DFT results

cubic Laves phase Co2Zr, substitutional yttrium impurity at the zirconium site (YZr), 1/8 substitution; HISS; density of electronic states g(E) within roughly 0.4 eV on either side of the Fermi level: 0.685 states/eV per atom